Relaxed structures from a DFT study of S on As's site at the Al core of the 30° Shockley partial in AlAs (F-43m)

They can include metastable forms and reference structures, such as a clean host or a free molecule. Learned potentials proposed many of the starting structures, and made any amorphous part.

The defect in the dipole's cell (Al288As287S, charge +1), relaxed in r2SCAN:
576
Lattice="21.4726 -19.6914 0.9582 20.3661 19.6914 -0.876 0 0 16.0645" pbc="T T T"
As 12.512 9.425 -0.377
Al 14.846 10.241 -0.261
Al 28.768 10.234 -0.313
As 17.216 6.145 -0.206
As 24.185 6.132 -0.175
Al 26.495 6.947 -0.23
Al 19.541 6.952 -0.173
As 19.514 9.41 -0.187
As 26.465 9.403 -0.234
Al 21.835 10.222 -0.182
As 14.87 12.714 -0.24
Al 17.21 13.511 -0.158
Al 24.15 13.498 -0.177
Al 17.285 3.689 -0.139
Al 24.254 3.676 -0.118
As 21.836 12.682 -0.146
As 17.275 15.973 -0.067
As 24.172 15.957 -0.1
Al 15.238 0.418 0.038
Al 22.067 0.4 0.029
Al 19.61 16.807 -0.045
As 12.993 -0.46 0.126
Al 26.907 -2.861 0.227
Al 13.016 -2.924 0.281
As 29.339 -6.953 0.385
As 31.687 -3.604 0.378
Al 10.744 -6.309 0.465
Al 31.665 -6.09 0.48
As 10.779 -3.897 0.471
As 8.402 -7.016 0.594
Al 6.104 -2.901 0.711
Al 34.031 -2.823 0.834
As 6.149 -0.428 0.851
Al 3.91 0.445 0.957
As 41.259 -0.419 1.054
Al 38.96 0.419 1.123
As 34.187 -0.374 1.182
As 4.236 2.888 1.208
Al 6.597 3.688 1.273
As 6.653 6.148 1.374
Al 34.536 3.752 1.48
As 34.586 6.198 1.51
As 32.232 3.023 1.639
Al 8.999 6.935 1.554
Al 11.344 10.264 1.61
As 11.439 2.821 1.665
As 13.705 6.143 1.708
Al 29.954 7.004 1.657
As 29.94 9.449 1.675
As 9.597 -0.614 1.758
Al 13.763 3.682 1.784
Al 27.72 3.683 1.831
As 20.706 6.134 1.843
As 27.662 6.142 1.77
Al 23.024 6.947 1.833
Al 16.037 6.96 1.787
As 16.018 9.424 1.76
As 22.992 9.405 1.823
Al 18.349 10.23 1.818
Al 25.307 10.218 1.783
As 25.299 12.674 1.815
As 30.076 -0.433 1.925
As 18.456 2.864 1.892
As 25.419 2.858 1.894
Al 20.775 3.677 1.904
As 18.363 12.692 1.852
Al 20.688 13.51 1.871
Al 23.06 16.804 1.934
As 23.259 -0.421 2.037
Al 25.565 0.403 2.003
As 20.739 15.971 1.956
As 16.305 -0.414 2.102
Al 11.786 0.405 2.054
Al 18.609 0.41 2.055
As 18.755 -16.815 2.206
Al 21.075 -15.984 2.168
As 21.142 -13.526 2.247
As 21.08 -3.691 2.18
Al 16.439 -2.871 2.21
Al 23.397 -2.875 2.184
Al 16.528 -12.687 2.308
Al 23.467 -12.706 2.255
As 16.532 -10.234 2.332
As 23.49 -10.246 2.283
Al 18.846 -9.42 2.286
Al 25.818 -9.432 2.326
As 18.823 -6.963 2.268
As 25.81 -6.971 2.297
Al 21.14 -6.148 2.25
As 14.14 -3.706 2.308
As 28.095 -3.691 2.274
Al 30.414 -2.834 2.315
Al 32.199 0.675 2.302
Al 14.181 -6.166 2.351
Al 28.137 -6.15 2.369
Al 9.565 -3.016 2.397
As 30.494 -10.277 2.469
Al 11.894 -9.452 2.466
As 11.881 -7.004 2.497
As 32.838 -6.947 2.516
Al 7.241 -6.208 2.614
Al 35.179 -6.158 2.725
As 7.255 -3.756 2.669
Al 7.499 0.415 2.738
As 35.237 -3.694 2.812
Al 37.592 -2.884 2.906
As 2.833 -0.422 2.97
Al 0.541 0.422 3.026
As 37.806 -0.429 3.107
Al 35.51 0.384 3.195
As 7.818 2.825 3.267
As 35.663 2.859 3.441
Al 33.432 6.996 3.541
Al 10.188 3.593 3.607
As 10.18 6.077 3.591
As 12.512 9.418 3.641
Al 31.137 3.828 3.682
As 31.103 6.258 3.664
Al 12.51 6.941 3.694
Al 28.78 10.241 3.7
As 14.943 2.859 3.832
As 28.885 2.859 3.827
As 17.209 6.139 3.811
As 24.192 6.135 3.838
Al 19.537 6.95 3.844
Al 26.502 6.958 3.783
As 19.514 9.411 3.827
As 26.472 9.414 3.78
Al 14.846 10.235 3.761
Al 21.836 10.227 3.834
As 14.867 12.703 3.786
Al 24.164 13.509 3.838
As 21.948 2.858 3.92
Al 17.275 3.679 3.881
Al 24.255 3.677 3.895
As 21.845 12.689 3.868
Al 17.202 13.51 3.863
As 24.217 15.975 3.913
As 26.687 -0.423 4.048
Al 22.097 0.403 4.036
Al 28.985 0.383 3.97
As 17.257 15.972 3.956
Al 19.589 16.804 3.976
As 19.797 -0.418 4.055
Al 15.084 0.411 4.077
As 22.219 -16.81 4.17
Al 17.599 -15.989 4.23
Al 24.552 -15.981 4.18
As 17.608 -3.695 4.214
As 24.574 -3.698 4.214
Al 19.915 -2.873 4.18
Al 26.893 -2.87 4.249
As 12.747 -0.427 4.191
As 17.669 -13.527 4.3
As 24.626 -13.522 4.266
Al 19.984 -12.703 4.263
Al 26.96 -12.708 4.33
As 20.001 -10.243 4.291
As 26.994 -10.243 4.347
Al 22.322 -9.426 4.287
As 15.355 -6.975 4.343
As 22.306 -6.967 4.267
Al 17.663 -6.151 4.279
Al 24.63 -6.155 4.292
Al 12.958 -2.883 4.301
As 13.071 -10.255 4.441
Al 15.376 -9.427 4.353
As 29.343 -6.948 4.4
As 31.705 -3.591 4.384
Al 29.329 -9.426 4.453
Al 10.69 -6.15 4.49
Al 31.671 -6.081 4.489
As 10.646 -3.659 4.502
As 8.396 -6.996 4.609
Al 6.174 -2.899 4.722
Al 34.078 -2.852 4.826
As 6.429 -0.432 4.817
Al 4.087 0.414 4.943
Al 32.281 0.666 4.891
As 41.208 -0.423 5.09
As 34.422 -0.443 5.246
Al 38.917 0.418 5.157
As 4.263 2.871 5.214
Al 6.613 3.677 5.272
As 6.662 6.141 5.378
Al 34.564 3.757 5.475
As 34.595 6.202 5.53
Al 9.003 6.935 5.563
Al 11.344 10.267 5.624
As 11.395 2.791 5.706
As 32.279 2.995 5.656
As 13.693 6.124 5.729
Al 29.949 7.014 5.691
As 29.937 9.457 5.699
Al 13.739 3.657 5.81
Al 27.71 3.688 5.818
As 27.658 6.147 5.784
Al 16.029 6.949 5.805
Al 23.026 6.945 5.846
As 16.016 9.413 5.78
As 22.992 9.403 5.837
Al 18.348 10.225 5.833
Al 25.306 10.213 5.799
As 25.294 12.668 5.835
As 18.462 2.864 5.905
As 25.411 2.858 5.908
Al 20.78 3.677 5.918
As 20.708 6.133 5.857
As 18.366 12.687 5.865
Al 20.69 13.509 5.883
Al 23.065 16.809 5.936
As 30.278 -0.362 5.965
Al 18.624 0.41 6.038
Al 25.53 0.403 6.039
As 20.745 15.971 5.962
As 16.326 -0.42 6.054
As 23.234 -0.424 6.069
As 18.742 -16.814 6.223
Al 21.063 -15.982 6.187
As 21.077 -3.692 6.204
Al 16.439 -2.876 6.21
Al 23.392 -2.877 6.204
As 21.139 -13.523 6.263
Al 16.534 -12.684 6.324
Al 23.462 -12.698 6.272
As 23.491 -10.238 6.299
Al 18.847 -9.419 6.305
Al 25.82 -9.424 6.344
As 18.822 -6.962 6.291
As 25.819 -6.961 6.313
Al 21.138 -6.149 6.271
As 14.142 -3.714 6.286
As 28.121 -3.669 6.285
Al 30.445 -2.793 6.315
Al 11.656 0.391 6.272
As 16.534 -10.231 6.354
Al 11.895 -9.458 6.45
As 11.884 -7.011 6.444
Al 14.186 -6.171 6.351
Al 28.148 -6.134 6.382
As 30.496 -10.277 6.482
As 32.835 -6.944 6.53
Al 7.236 -6.221 6.641
Al 9.537 -3.013 6.634
As 7.232 -3.773 6.722
Al 35.177 -6.161 6.75
As 35.229 -3.698 6.85
Al 37.581 -2.881 6.933
As 2.862 -0.414 6.921
Al 0.563 0.422 7.002
Al 7.366 0.44 6.959
As 37.773 -0.423 7.169
As 9.539 -0.606 7.255
Al 35.485 0.438 7.285
As 7.779 2.861 7.303
As 35.664 2.892 7.472
Al 10.165 3.612 7.636
As 10.173 6.091 7.61
Al 33.428 7 7.556
Al 31.118 3.754 7.668
As 31.115 6.204 7.673
Al 12.507 6.946 7.711
As 12.512 9.424 7.656
Al 28.769 10.232 7.721
As 14.965 2.861 7.844
As 28.851 2.887 7.833
As 17.216 6.145 7.826
Al 26.497 6.946 7.802
As 19.513 9.41 7.844
As 26.465 9.402 7.798
Al 14.848 10.234 7.78
Al 21.835 10.223 7.849
As 14.875 12.704 7.806
Al 29.031 0.442 7.917
As 21.945 2.856 7.94
Al 17.285 3.689 7.893
Al 24.255 3.675 7.914
As 24.186 6.131 7.857
Al 19.541 6.952 7.858
As 21.835 12.682 7.884
Al 17.212 13.507 7.877
Al 24.15 13.498 7.855
As 24.171 15.957 7.931
As 26.735 -0.412 8.038
As 17.279 15.969 7.963
Al 19.613 16.806 7.989
As 19.76 -0.415 8.08
Al 15.238 0.418 8.07
Al 22.07 0.4 8.063
As 22.224 -16.811 8.178
Al 24.559 -15.983 8.184
As 17.59 -3.69 8.232
As 24.585 -3.691 8.229
Al 19.901 -2.87 8.198
As 12.993 -0.46 8.158
Al 17.607 -15.984 8.252
As 17.672 -13.524 8.319
As 24.628 -13.524 8.273
Al 19.987 -12.701 8.281
Al 26.965 -12.717 8.34
As 20.006 -10.242 8.308
Al 22.326 -9.424 8.305
As 22.312 -6.965 8.284
Al 17.651 -6.148 8.297
Al 24.636 -6.149 8.307
Al 13.016 -2.924 8.313
Al 26.907 -2.862 8.256
As 26.996 -10.249 8.361
Al 15.365 -9.424 8.37
As 15.339 -6.967 8.363
As 29.34 -6.951 8.415
As 31.687 -3.596 8.402
As 13.051 -10.236 8.46
Al 29.329 -9.429 8.466
Al 10.744 -6.31 8.497
Al 31.666 -6.084 8.504
As 10.779 -3.898 8.503
As 8.402 -7.017 8.626
Al 6.104 -2.901 8.742
Al 34.04 -2.838 8.843
As 6.148 -0.428 8.882
Al 3.91 0.446 8.989
As 41.266 -0.421 9.103
Al 38.967 0.414 9.162
As 4.236 2.889 9.239
As 34.23 -0.393 9.255
Al 6.597 3.689 9.305
As 6.654 6.15 9.406
Al 34.541 3.741 9.506
As 34.589 6.189 9.547
Al 9 6.938 9.587
Al 11.346 10.268 9.642
As 11.44 2.821 9.697
As 32.237 3.009 9.674
As 13.706 6.142 9.741
Al 29.955 7.001 9.693
As 29.94 9.447 9.711
As 9.596 -0.614 9.788
Al 13.763 3.682 9.816
As 27.663 6.143 9.805
Al 16.038 6.957 9.822
As 16.021 9.419 9.798
Al 25.307 10.217 9.814
As 25.299 12.674 9.846
As 18.456 2.863 9.924
As 25.42 2.858 9.928
Al 20.775 3.677 9.935
Al 27.721 3.684 9.863
As 20.706 6.134 9.874
Al 23.023 6.947 9.864
As 22.992 9.405 9.854
Al 18.352 10.226 9.851
As 18.368 12.688 9.885
Al 20.692 13.507 9.903
As 30.093 -0.413 9.965
Al 25.567 0.404 10.04
As 20.744 15.968 9.988
Al 23.064 16.803 9.967
As 16.305 -0.414 10.134
As 23.261 -0.421 10.074
Al 11.786 0.405 10.086
Al 18.608 0.41 10.086
As 18.755 -16.818 10.241
Al 21.075 -15.985 10.202
As 21.081 -3.691 10.213
Al 16.438 -2.871 10.242
Al 23.397 -2.875 10.216
As 21.142 -13.526 10.279
Al 16.529 -12.69 10.338
Al 23.467 -12.705 10.288
As 23.492 -10.245 10.315
Al 18.845 -9.421 10.318
As 18.823 -6.964 10.301
As 25.814 -6.968 10.33
Al 21.14 -6.148 10.283
As 14.14 -3.707 10.341
As 28.102 -3.685 10.306
Al 30.418 -2.817 10.332
Al 32.244 0.652 10.308
As 16.531 -10.237 10.365
Al 25.82 -9.429 10.358
Al 14.181 -6.166 10.383
Al 28.142 -6.145 10.398
Al 9.565 -3.016 10.429
As 30.496 -10.272 10.501
Al 11.894 -9.452 10.496
As 11.88 -7.005 10.529
As 32.84 -6.937 10.545
Al 7.241 -6.207 10.645
As 7.255 -3.756 10.7
Al 35.182 -6.158 10.765
As 35.248 -3.675 10.844
Al 7.5 0.416 10.768
Al 37.613 -2.895 10.939
As 2.842 -0.423 11.006
Al 0.553 0.422 11.063
As 37.801 -0.437 11.167
Al 35.517 0.382 11.226
As 7.818 2.827 11.298
As 35.653 2.841 11.492
Al 10.188 3.594 11.638
As 10.181 6.079 11.623
Al 33.431 6.998 11.57
Al 31.142 3.816 11.714
As 31.106 6.247 11.701
Al 12.511 6.942 11.726
As 12.512 9.421 11.673
Al 28.779 10.244 11.732
As 17.21 6.136 11.844
Al 26.5 6.959 11.815
As 26.471 9.415 11.812
Al 14.847 10.235 11.795
As 14.87 12.707 11.822
As 14.942 2.859 11.864
As 28.887 2.862 11.864
Al 17.275 3.677 11.914
Al 24.253 3.679 11.927
As 24.19 6.136 11.871
Al 19.538 6.948 11.876
As 19.515 9.409 11.861
Al 21.838 10.225 11.866
As 21.848 12.687 11.901
Al 17.21 13.504 11.896
Al 24.166 13.508 11.871
As 24.219 15.974 11.946
Al 28.995 0.388 12.01
As 21.947 2.858 11.952
As 17.268 15.966 11.99
Al 19.601 16.8 12.009
As 19.796 -0.418 12.087
As 26.698 -0.422 12.088
Al 15.083 0.41 12.109
Al 22.094 0.404 12.068
As 22.224 -16.809 12.203
Al 24.556 -15.979 12.212
As 17.608 -3.696 12.246
As 24.577 -3.696 12.247
Al 19.914 -2.873 12.213
As 12.746 -0.428 12.223
Al 17.604 -16.001 12.265
As 17.664 -13.537 12.332
As 24.629 -13.519 12.299
Al 19.982 -12.708 12.294
As 20 -10.247 12.323
Al 22.321 -9.427 12.319
As 22.307 -6.967 12.3
Al 17.663 -6.152 12.311
Al 24.631 -6.154 12.324
Al 12.957 -2.883 12.333
Al 26.897 -2.869 12.281
Al 26.963 -12.703 12.363
As 27 -10.236 12.379
Al 15.376 -9.428 12.384
As 15.354 -6.975 12.375
As 29.353 -6.933 12.432
As 31.714 -3.556 12.42
As 13.069 -10.254 12.473
Al 29.336 -9.416 12.484
Al 10.689 -6.149 12.521
Al 31.686 -6.071 12.522
As 10.645 -3.658 12.533
As 8.395 -6.995 12.641
Al 6.176 -2.899 12.754
As 6.435 -0.432 12.849
Al 34.086 -2.868 12.851
Al 32.313 0.651 12.898
Al 4.095 0.415 12.976
As 41.216 -0.426 13.125
Al 38.933 0.425 13.193
As 4.267 2.872 13.246
S 34.447 -0.432 13.263
Al 6.615 3.679 13.304
As 6.664 6.144 13.41
Al 34.561 3.776 13.509
As 34.593 6.212 13.563
Al 9.005 6.938 13.595
As 11.395 2.791 13.738
As 32.294 2.966 13.695
Al 29.946 7.016 13.721
As 29.936 9.458 13.729
Al 11.347 10.269 13.656
Al 13.739 3.657 13.842
As 13.694 6.124 13.761
As 27.656 6.148 13.816
Al 16.029 6.947 13.837
As 16.018 9.412 13.811
Al 25.306 10.213 13.832
As 18.462 2.863 13.937
As 25.41 2.86 13.94
Al 27.707 3.691 13.853
As 20.708 6.133 13.89
Al 23.025 6.946 13.879
As 22.992 9.403 13.87
Al 18.35 10.222 13.866
As 18.369 12.685 13.9
As 25.294 12.668 13.868
Al 20.694 13.506 13.916
As 30.322 -0.363 14.004
Al 20.779 3.677 13.951
As 20.749 15.968 13.997
Al 23.069 16.808 13.969
As 16.325 -0.421 14.086
As 23.233 -0.424 14.1
Al 18.622 0.409 14.07
Al 25.528 0.404 14.072
Al 21.074 -15.979 14.219
As 21.077 -3.692 14.236
Al 16.439 -2.876 14.242
Al 23.392 -2.877 14.236
As 18.751 -16.812 14.258
As 21.14 -13.521 14.296
Al 23.464 -12.696 14.304
As 23.493 -10.237 14.331
Al 18.847 -9.419 14.337
As 18.822 -6.963 14.323
As 25.823 -6.958 14.345
Al 21.138 -6.149 14.302
As 14.141 -3.714 14.318
As 28.126 -3.665 14.319
Al 11.656 0.391 14.305
Al 16.536 -12.683 14.355
As 16.533 -10.231 14.386
Al 25.823 -9.421 14.376
Al 14.185 -6.171 14.383
Al 28.152 -6.132 14.417
Al 30.449 -2.798 14.369
As 30.498 -10.273 14.514
Al 11.893 -9.455 14.48
As 11.883 -7.009 14.475
As 32.836 -6.937 14.564
Al 7.236 -6.219 14.673
Al 9.537 -3.012 14.667
Al 35.172 -6.141 14.772
As 7.232 -3.772 14.755
As 35.223 -3.653 14.882
Al 37.594 -2.883 14.962
As 2.869 -0.415 14.951
Al 0.573 0.423 15.033
Al 7.367 0.441 14.992
As 37.744 -0.42 15.176
As 9.539 -0.605 15.289
Al 35.471 0.451 15.334
As 7.78 2.861 15.336
As 35.658 2.896 15.493
As 10.173 6.092 15.641
Al 33.423 7.008 15.59
Al 10.166 3.612 15.669
Al 31.116 3.754 15.704
As 31.113 6.203 15.697
Al 12.507 6.946 15.742
As 14.965 2.861 15.876
As 28.851 2.884 15.863
Al 29.038 0.44 15.953
As 21.944 2.856 15.972
As 19.759 -0.415 16.111
As 26.738 -0.411 16.062
As 22.229 -16.81 16.211
Al 24.563 -15.983 16.217
Al 19.9 -2.871 16.23
Al 17.613 -15.984 16.284
As 24.629 -13.524 16.305
Al 19.987 -12.702 16.314
As 20.005 -10.242 16.34
Al 22.325 -9.424 16.337
As 22.312 -6.965 16.315
Al 17.651 -6.148 16.328
Al 24.636 -6.149 16.339
As 17.59 -3.689 16.264
As 24.586 -3.69 16.26
As 17.669 -13.524 16.351
Al 26.966 -12.718 16.372
As 26.996 -10.25 16.393
Al 15.364 -9.423 16.402
As 15.339 -6.967 16.394
As 13.049 -10.231 16.49
Al 29.329 -9.431 16.5
